First-principles data

Formula; Symmetry; Functional; Remark; Result
tetragonal Sc₂NbRu₅Si₂ (scandium niobium ruthenium silicide); P4/mbm, #127; r2SCAN meta-GGA; -; "elastic constant (C11) 323 GPa; elastic constant (C12) 159 GPa; elastic constant (C13) 140 GPa; elastic constant (C33) 382 GPa; elastic constant (C44) 110 GPa; elastic constant (C66) 121 GPa"
hexagonal HfFe₃Ge₂ (hafnium iron germanide); P6₃/mmc, #194; r2SCAN meta-GGA; -; "absorption of a small sphere in water (400 to 700 nm) 17 μm²/μm³; absorption of a small sphere in water (700 to 1350 nm) 5.0 μm²/μm³"
orthorhombic LuNi₅Sn intermetallic; Pnma, #62; r2SCAN meta-GGA; -; "electrons per atom (filled shells, Sn 5s) 1.4; band centre from the Fermi level (filled shells, Sn 5s) -8.63 eV; electrons per atom (filled shells, Sn 5p) 3.0; band centre from the Fermi level (filled shells, Sn 5p) -4.13 eV"
orthorhombic Ba₃Pt₄Ge₄ (barium platinum germanide); Immm, #71; r2SCAN meta-GGA; -; "electrons per atom (filled shells, Ba 5p) 6.0; band centre from the Fermi level (filled shells, Ba 5p) -13.41 eV; electrons per atom (filled shells, Pt 5d) 9.2; band centre from the Fermi level (filled shells, Pt 5d) -3.30 eV; electrons per atom (filled shells, Ge 4s) 1.6; band centre from the Fermi level (filled shells, Ge 4s) -8.71 eV"
monoclinic SbTeI; C2/m, #12; r²SCAN+rVV10; -; "field gradient Vzz (Sb) -15.7 ×10²¹ V/m²; field gradient's asymmetry (Sb) 0.11; quadrupole coupling size (Sb) 206 MHz; highest NQR line (Sb) 61.6 MHz; field gradient Vzz (Te) 20.6 ×10²¹ V/m²; field gradient's asymmetry (Te) 0.53"
Sc6SiAs2S3; C2/m; r2SCAN meta-GGA; -; calculated band gap 0.0 eV
tetragonal Ti₈Si (titanium silicide); I4/mmm, #139; r2SCAN meta-GGA; metallic, and in good metals electrons carry most of the heat; "bulk over shear modulus 2.42; longitudinal sound speed 6.39 km/s; transverse sound speed 3.30 km/s; mean sound speed 3.69 km/s; Debye temperature 432 K; minimum lattice thermal conductivity 1.1 W/(m K)"
tetragonal Sc₅Mg₂Pt₂In intermetallic; P4/mbm, #127; r2SCAN meta-GGA; -; states at Fermi level with spin-orbit coupling 0.71 per eV per atom
CrSI; Pmmn; r²SCAN+rVV10; -; "mean Bader charge (Cr) 1.35 e; mean Bader charge (S) -0.94 e; mean Bader charge (I) -0.42 e"
tetragonal Co₄RuGa₅ intermetallic; P4/mmm, #123; r2SCAN meta-GGA; -; energy of formation -0.2 eV/atom
trigonal SrYb(OH)₂Cl₂; P3m1, #156; HSE06 hybrid DFT; -; "calculated least direct gap 2.30 eV; calculated band gap with spin-orbit coupling 1.61 eV; calculated least direct gap with spin-orbit coupling 1.69 eV"
cubic NbMnRuZn intermetallic; F4̄3m, #216; r2SCAN meta-GGA; -; energy of formation -0.2 eV/atom